{"formula": "monoclinic AlPd₈Fe₂", "sg": "C2/m, No. 12", "case": "(001) slab, 5.8 Å film", "xc": "PBEsol", "net moment [μB/atom]": 0.77}
{"formula": "MnFe2Ni3", "sg": "Amm2", "case": "(010) surface, 6.9 Å film", "xc": "r²SCAN", "net moment [μB/atom]": 2.00}